Computed values

## MgHgZnTe3 (space group P3m1), neutral Te-on-Zn antisite, 24-atom cell
HSE06@PBE results
calculated largest energy gap near the Fermi level: 0.921 eV
calculated ε(lowest unoccupied) − ε(highest occupied): 0.921 eV

## ferroelectric TaLiO3
mBJ results
calculated largest energy gap near the Fermi level: 5.060 eV
calculated ε(lowest unoccupied) − ε(highest occupied): 5.060 eV
measured: band gap = 4.6 eV